DFT results

Crystal & Method & Remark & Result \\
\hline
MoO$_2$(NH$_2$)* → MoO(NH$_2$)* + O* on the Mo/N-terminated β-Mo$_2$N(001) surface & rev-vdW-DF2 & - & TS Mo···O distance (bond cleavage) 3.22 angstrom; magnitude of the imaginary vibrational wavenumber at the saddle point, slab kept rigid 51 cm^-1; net adsorbate charge at the transition state from Bader analysis -1.45 e; ZPE correction to the forward barrier -0.04 eV \\
MoO(OH)Cl$_2$* + H* → MoOCl$_2$* + H$_2$O* on Mo(111) & rev-vdW-DF2 & the saddle is only one stage's, and another may be higher; DFT didn't follow the whole path & TS Mo···O distance (bond cleavage) 2.16 angstrom; forming O-H bond distance at the TS 1.39 angstrom; magnitude of the imaginary vibrational wavenumber at the saddle point, slab kept rigid 1235 cm^-1; net adsorbate charge at the transition state from Bader analysis -1.73 e; ZPE correction to the forward barrier -0.07 eV \\
surface step Mo(CO)(ads) → Mo(ads) + CO(ads) on Mo$_3$Si(110) with Si termination & rev-vdW-DF2 & an earlier saddle may be higher & TS Mo···O distance (bond cleavage) 2.65 angstrom; magnitude of the imaginary vibrational wavenumber at the saddle point, slab kept rigid 61 cm^-1; net adsorbate charge at the transition state from Bader analysis -0.26 e; ZPE correction to the forward barrier -0.01 eV \\
dissociation of adsorbed MoOBr$_3$ into MoBr$_3$* and O* on Si-terminated t-MoSi$_2$(112) (tetragonal) & rev-vdW-DF2 & the saddle has no imaginary mode on a rigid slab; the saddle is mainly another motion than the bond's breaking; further bonds break past the saddle & TS Mo···O distance (bond cleavage) 2.96 angstrom; net adsorbate charge at the transition state from Bader analysis -2.63 e; ZPE correction to the forward barrier 0.00 eV \\